Calculated properties

amorphous 1:3:2 indium-gallium-zinc oxide, O atom (bonded to 1 In and 2 Ga; 2.68 Å from the defect) at an O vacancy holding two H (charge +2; as one H on metal and a hydroxyl; the missing O was bonded to 2 In and 1 Ga; nearest metals Ga at 1.9 Å, In at 2.1 Å, In at 2.2 Å, Ga at 3.2 Å and Ga at 3.2 Å); HSE06 on r2SCAN geometries (remark: such values missed their lab check; a learned potential made the glass); ¹⁷O quadrupole coupling C_Q (eQV_zz/h) 5.59 MHz
Hf0.5Zr0.5O2 in the polar orthorhombic Pca2_1 structure with Al replacing 3.12% and Sc replacing 3.12% of the cations, charge-balanced by vacancies on 1.56% of the O sites, unstressed, one Hf15Zr15AlScO63 special quasi-random structure, single-domain, long axis labelled 1, positive 3 along the polarization relative to the fluorite parent phase; LDA (remark: not checked against measurements); elastic constant C44 82 GPa; elastic constant C55 83 GPa; elastic constant C66 121 GPa
aqueous cleavage of the Si-O bond of Si(OSiH3)2(SiH3)-OSiH3 (a cluster model of silicon's native oxide) by water, +3 explicit H2O, pure H2O, associative; LC-ωPBE-D3(BJ)/SMD//B3LYP-D4 (remark: this method missed its lab check); Gibbs free energy of the reactant complex relative to the separated reactants at 25 °C 27.9 kJ/mol; Gibbs free energy of the first transition state (Si-O bond formation and 2 H transfers) relative to the separated reactants at 25 °C 94.5 kJ/mol; ΔGIM relative to the sum of the isolated reactants (adduct intermediate, T = 25 °C) 80.7 kJ/mol; relative free energy of the product complex (PC) at 25 °C, with the sum of the isolated reactants set to zero 32.7 kJ/mol
(2×1) Si0.5Ge0.5(100) with one hydrogen atom chemisorbed on each atom of the surface dimers, etch step (*Ge)2(*SiH)GeH + Cl(g) → (*Ge)2(*SiH)Ge• + HCl(g) (Cl• taking H), lateral cell size: 1.22 nm²; HSE06-D3(BJ)//r2SCAN+rVV10 (remark: its k-points omit Γ, so the gap may be too wide; one random arrangement of the alloy); calculated pre-reaction bandgap of the thin slab with surface states 2.07 eV; vacuum-referenced highest occupied eigenvalue of the slab prior to the step -5.27 eV; vacuum-aligned LUMO level of the starting slab -3.20 eV; calculated post-step slab gap (thin slab, incl. surface states, free of gaseous products) 1.23 eV; E_HOMO of the reacted slab (E_vac = 0, any gas product removed) -5.14 eV; vacuum-referenced energy of the slab's lowest unoccupied state after reaction and desorption of any volatile product -3.91 eV
Sn2Y (Cmcm, orthorhombic), geometry optimized at the r²SCAN level, axis convention c < a < b; PBEsol; ballistic conductance per unit area across the (111) plane 0.493 ×10¹⁵ S/m²
α-quartz silica, arsenic-vacancy pair (AsSi–VO), most stable geometry for each charge state; DD-r2SCAN (remark: not checked against measurements); ΔV_rel (q = -1, EF = EV) 4.7 Å^3; relaxation volume in charge state -1 with the Fermi level at the conduction band minimum -15.9 Å^3; dΔE_f/dε for (001) in-plane biaxial strain (positive in tension), q = -1, εF = 0 at the VBM -20 meV/%; lowest slope of formation energy vs. tensile strain among defect orientations, uniaxial stress along [100], charge -1, Fermi level at the valence band maximum -38 meV/%; upper limit over orientations of the formation energy vs. tensile strain slope, uniaxial stress along [100], charge -1, Fermi energy at the valence band edge 21 meV/%
Cu4Ge2Zr3 (P-62m, hexagonal), r²SCAN geometry; r2SCAN with spin–orbit coupling + Boltzmann transport with a constant mean free path (remark: the same calculation in r2SCAN missed its lab check); nH(295 K) from the magnitude of the mean Hall coefficient 0.612 ×10²² cm⁻³; Hall mobility at 295 K normalized to a 1 nm mean free path 3.06 cm²/(V s)
the aqueous cleavage of the Si-Si bond of Si(SiH3)(SnH3)(OH)-SiH3 (a cluster model of SiGeSn) by F⁻, 3 further explicit waters, etchant at 1 mol/L, associative path; PBE0-D3(BJ)/SMD//B3LYP-D4 (remark: this method missed its lab check; the change with temperature is unreliable); common logarithm of the transition-state theory (TST) rate per bond per second in 1 molar etchant at 80 °C -0.1
gas-phase dissociative electron attachment e⁻ + AlH(nPr) → Al(nPr) + H⁻; B2GP-PLYP-D3(BJ)//ωB97X-D3(BJ) (remark: not checked against measurements); thermochemical threshold at 0 K 1.48 eV
gaseous AsF2Cl, name: chlorodifluoroarsine; ωB97M-V without VV10//ωB97X-D3(BJ) (remark: not checked against measurements); isotropic static electronic polarizability 6.62 Å^3
H solute atom at a CSL interface of Mo(110) and Ti(0001), 1 solute per 1.05 nm², 15:14 surface unit cell match, twist angle 0.4°, Ti strain 1.4% and -0.6%; r2SCAN (remark: this method missed its lab check; an idealized interface, with no sites tried inside the Ti; the partner has distorted; the host has moments that may be an artifact); change in ideal work of separation per segregant atom, Rice-Wang thermodynamic model, segregant on the Mo fracture surface (negative if embrittling) -0.03 eV; change in ideal work of separation per area, solute remaining on the Mo surface 0.00 J m-2
clean Co(0001) surface, tetrakis(dimethylamido)hafnium adsorbed on a full inhibitor layer of 3-hexyne (bound by hexyne → C6H9* + ½ H2; 3.4 per nm²), 1.47 nm² periodic slab model; r2SCAN+rVV10 (remark: not checked against measurements); energy change on adsorption of the intact molecule (negative if bound) -0.76 eV